Simulation summary

Task: estimate the QSGW with the vertex result for KTaOCl4 (space group C2).
Answer: bandgap E_g (QSGW + vertex) 5.98 eV and lowest direct QP bandgap (QSGW incl. vertex correction) 5.99 eV

Task: estimate the QSGW with the vertex result for LaBi5O9 (space group Cm).
Answer: bandgap E_g (QSGW + vertex) 2.78 eV and lowest direct QP bandgap (QSGW incl. vertex correction) 2.78 eV

Task: estimate the QSGW with the vertex result for half-Heusler ScAuSn.
Answer: bandgap E_g (QSGW + vertex) 0.21 eV and lowest direct QP bandgap (QSGW incl. vertex correction) 1.62 eV

Q: What does QSGW with the vertex give for SrLa2Te4 (space group I-42d)?
A: The bandgap E_g (QSGW + vertex) is 2.21 eV and the lowest direct QP bandgap (QSGW incl. vertex correction) is 2.21 eV.

Task: estimate the QSGW with the vertex result for MgCN2 (magnesium carbodiimide) (space group R-3m).
Answer: bandgap E_g (QSGW + vertex) 7.08 eV and lowest direct QP bandgap (QSGW incl. vertex correction) 7.63 eV

Task: estimate the QSGW with the vertex result for SrLa2O4 (space group Fd-3m).
Answer: bandgap E_g (QSGW + vertex) 6.69 eV and lowest direct QP bandgap (QSGW incl. vertex correction) 6.69 eV